Calculated properties

AlN(0001) with three F for every four top Al atoms, reaction Al(OCH3)* + F* + CH3OH(g) → Al(OCH3)2* + HF(g) at a top Al atom (originally bonded to 3 N and 3 F), surface area of 1.33 nm² per cell by r²SCAN+rVV10 (remark: not checked against measurements; a state may be metastable; the polar slab has an unscreened field) => reaction energy of the ligand's uptake -0.03 eV
NbSi2 (P6222), C trapped at a vacancy of Nb, C next to 4 Si, including the vacancy's formation, C taken from diamond, removed Nb referred to the pure element by r²SCAN+rVV10 on rescaled r²SCAN geometries (remark: not checked against measurements) => heat of solution without zero-point correction 5.80 eV
Ni2Si (No. 62), interstitial phosphorus atom, P on the Si site with the host atom pushed off it, p(PH3) = p(H2) = 1 bar, assuming no compound formation by PBEsol on rescaled r²SCAN geometries (remark: not checked against measurements; the lowest interstitial has a host atom off its site, which may take a high barrier to reach; in the undisturbed crystal it would dissolve less, bind to vacancies more strongly and perhaps move faster) => log₁₀ solubility of P (P/host atomic ratio) at 100 °C -40.2, log₁₀ solubility of P (P/host atomic ratio) at 400 °C -22.2, log₁₀ solubility of P (P/host atomic ratio) at 800 °C -13.8
reaction of HOCl with GeH3(GeH3) in water to give HCl and GeH3(OGeH3), 1 M undissociated species in pure water, implicit solvent only by LC-ωPBE-D3(BJ)/SMD//B3LYP-D4 (remark: checked against only a few measurements) => change in Gibbs energy on reaction at 25 °C -263.8 kJ mol⁻¹
N dangling bond (backed by two Si) with S in place of the N near the interface of SiO2 on Si3N4, distance from interface 1 into the amorphous Si3N4: 4.4 Å by HSE06 (remark: one site in one model) => net spin polarization N↑ − N↓ in charge state +1 1 Bohr magnetons, nearest-neighbour distance of the S atom (S–Si), q = +1 2.105 Å, IAO charge of the S atom, charge state +1 -0.27 e, maximum Hirshfeld spin moment on a single atom (S), charge state +1 0.71 Bohr magnetons
NH3 adsorbed on Mo(110) precovered with 1.1 PhMe per nm², 1.75 nm² cell by RPBE//rev-vdW-DF2 (remark: the same calculation in rev-vdW-DF2 missed its lab check on clean surfaces; the clean surface's cell may differ in width) => adsorption energy difference from the bare surface (positive if weaker) 0.21 eV
monoclinic HfO2 (No. 14), vacancy-lutetium pair (V_O–Lu_Hf), O site with Hf coordination number 3 and average bond distance 2.08 Å, supercell moment 1 μB for charge 0, 0 μB for charge -1 by DD-r²SCAN => transition level ε(−1/0) measured from the VBM 5.05 eV, transition level ε(−1/0) measured down from the CBM 1.53 eV
SiO2(101) (α-cristobalite, 4.9 single silanols/nm²), band of the antisymmetric deformation of CH3 bonded to Si (6 modes per cell) at the reacting site before the step O-SiMe3* + SiCl4 → O-SiCl3* + SiMe3Cl (earlier: SiMe3(NMe2) binds at O-H and loses NMe2 as HNMe2), in-plane cell area of 1.6 nm² by PBEsol (remark: such values missed their lab check in r2SCAN+rVV10) => intensity-weighted centroid of the harmonic frequencies 1388 cm-1
gaseous Si(OMe)3(StBu), name: (tert-butanethiolato)trimethoxysilane by G0W0@ωB97X-D3(BJ)//ωB97X-D3(BJ) (remark: not checked against measurements) => negative of the energy of occupied level 20 relative to vacuum, counted from the highest, degenerate levels grouped 22.3 eV, negative of the energy of occupied level 21 relative to vacuum, counted from the highest, degenerate levels grouped 22.3 eV, negative of the energy of occupied level 22 relative to vacuum, counted from the highest, degenerate levels grouped 22.4 eV, negative of the energy of occupied level 23 relative to vacuum, counted from the highest, degenerate levels grouped 25.8 eV, negative of the energy of occupied level 24 relative to vacuum, counted from the highest, degenerate levels grouped 30.9 eV, negative of the energy of occupied level 25 relative to vacuum, counted from the highest, degenerate levels grouped 31.7 eV
α-Ge, bismuth-vacancy complex (V_Ge–Bi_Ge), at the measured lattice, charge -2, spin 1/2, about Cs symmetry, nucleus: Ge with 4 Ge at 2.45 to 2.46 Å, 4.24 Å from the atom with the most spin, mean of 2 alike by PBEsol on HSE06 geometries (remark: probably depends on the cell's size; sensitive to the k-mesh; the isotropic part lacks core polarization) => ⁷³Ge isotropic HF parameter a -3.04 MHz, ⁷³Ge axial hyperfine parameter b (defined by A∥ = a + 2b) -1.00 MHz
Si2Zr (No. 63), (010) slab, C49 structure with c < a < b, 22.3 Å slab cut along a stepped path, 3.67 × 7.37 Å cell, on one of the two surfaces, Zr site 1.40 Å below the outermost atom by r²SCAN => Bader effective charge Q 1.41 e, closest Zr-Si contact 2.679 Å
(0001)-oriented β-Si3N4 covered by NH2 and NH species at respective areal densities of 6.0 and 6.0 per nm², etch step (*N)2(*NH)Ti(NH2) + HF(g) → (*N)2(*NH)TiF + NH3(g) (HF replacing NH2; Ti in place of the reacting Si atom), simulation cell of 1.50 nm² by r²SCAN+rVV10 (remark: not checked against measurements; a proton is already shared or passed in the adsorbed state) => reactant adsorption energy (negative if bound) -1.17 eV
gaseous Sb(OEt)2, name: diethoxoantimony by binary-encounter-Bethe (BEB) theory on G0W0 levels//ωB97X-D3(BJ) (remark: not checked against measurements) => total ionisation cross section σ_ion for 50 eV electrons 18.9 Å², total ionisation cross section σ_ion for 70 eV electrons 20.0 Å², total ionisation cross section σ_ion for 100 eV electrons 19.4 Å², total ionisation cross section σ_ion for 200 eV electrons 15.4 Å², total ionisation cross section σ_ion for 500 eV electrons 9.06 Å², total ionisation cross section σ_ion for 1000 eV electrons 5.49 Å²
Sn atom inserted into amorphous SiOCN containing 11% H, q = 0 e, averaged over the simulation cells by r²SCAN+rVV10 on r²SCAN geometries (remark: not checked against measurements; the glass is a bond-switching model; a lower path may be missing) => migration barrier over 10 Å from the lowest-energy site 2.83 eV
aq. HO2⁻ oxidation of Si(SiH3)F2-SiH3 (Si-Si bond, Si cluster model), 2 additional explicit water molecules, 1 M etchant, stepwise oxidation by ωB97M-V/C-PCM//B3LYP-D4 (remark: this method missed its lab check; the change with temperature is unreliable) => log₁₀(k_TST/s⁻¹) per bond (80 °C, [etchant] = 1 M) 8.3
C (Fd-3m), Ni on C's site, charge -2, spin 1, about C3v symmetry, nucleus: C with 3 C at 1.48 Å and 1 Ni at 1.77 Å, 1.77 Å from the atom with the most spin by r²SCAN on HSE06 geometries => net unpaired spin inside the atomic Voronoi polyhedron 0.015 electrons
4H-CSi, fluorine-sulfur pair (F_i–S_C), ground-state configuration in each charge state by r²SCAN (remark: not checked against measurements) => charge-state -1 relaxation volume, Fermi level pinned to the valence band edge 18.7 Å^3, relaxation volume (charge state -1, electron reservoir at the CBM) 18.3 Å^3, rate of change of the formation energy with equibiaxial tensile strain in (001), charge -1, Fermi level at the top of the valence band -454 meV/%, minimum ∂E_form/∂ε over orientations, uniaxial tension along [100] with lateral relaxation, charge state -1, Fermi level at E_v -190 meV/%, maximum strain derivative of the defect formation energy over orientations, uniaxial tension along [100], charge state -1, Fermi level at the VBM -166 meV/%
C2H5-precovered Ru(0001) (4.9 C2H5 per nm²) with adsorbed NO, in-plane cell area 1.02 nm² by RPBE//rev-vdW-DF2 (remark: the same calculation in rev-vdW-DF2 missed its lab check on clean surfaces; the layer has a lower arrangement that the search missed; the search may have missed a lower arrangement of the layer) => adsorption energy E_ads (negative = bound) -1.90 eV, adsorption energy difference from the bare surface (positive if weaker) 0.28 eV
an extra Mg atom in amorphous Si4O5N2, charge +2, Fermi level at mid-gap, mean over cells' lowest sites by r²SCAN (remark: not checked against measurements; a learned potential made the glass) => incorporation energy with respect to bulk Mg 0.44 eV, solution energy (atomic Mg reference) -1.27 eV
homogeneous gas-phase protolytic reaction between Ga(C2H5)(OH)2 and H2O producing Ga(OH)3 and C2H6 by ωB97X-D3(BJ) => entropy of activation at 298 K and 1 bar (singlet pathway, from separated reactants) -147.0 J/(mol K), zero-point energy of the singlet transition state relative to the separated reactants -3.1 kJ mol⁻¹
MgZnO2:Nb (Pmc2₁, No. 26) with Nb substituting for 3.12% of the Mg (6.6×10²⁰ cm⁻³), atomically ordered alloy, neutral dopants on a regular lattice, r2SCAN cell of the dopant-free crystal, SOC off by r²SCAN (remark: the same calculation in HSE06 missed its lab check) => calculated energy gap change due to doping, between the band edges of host character -0.026 eV
amorphous Al2O3 bearing 7.2 OH groups per square nanometer, C atom (bonded to 3 H and C; one of 6 alike) of intact adsorbed 2,2,6,6-tetramethyl-3,5-heptanedione (enol), θ = 0.45 nm⁻² by r²SCAN+rVV10 (remark: one small patch, and a learned potential made the glass; the surface is metastable, as it has a lower form) => C–H bond length 1.09 Å, C-C bond distance 1.54 Å, vertical distance above the highest heavy atom of the adsorbate-free surface 1.1 Å
Ni migration along the Σ5 (310)[001] symmetric tilt grain boundary in fcc Rh by r²SCAN (remark: this method missed its lab check) => ΔE for moving the solute from its most stable bulk Rh site to the segregation site (negative = downhill) -0.15 eV
Si-N bond scission by aqueous H3PO4 in SiF3-N(SiH3)2 (a model cluster for Si3N4), no further explicit waters, etchant at 1 mol/L, associative path by ωB97M-V/SMD//B3LYP-D4 (remark: this method missed its lab check; ωB97M-V's Si-N barriers are far below those from measured etch rates) => effective activation Gibbs energy at 25 °C (maximum rise above the lowest preceding minimum, reactants included) 44.2 kJ mol⁻¹, log₁₀(k_TST/s⁻¹) per bond (25 °C, [etchant] = 1 M) 5.0, per-bond log_10(k_TST/L mol⁻¹ s⁻¹) at 25 °C in the dilute limit 5.0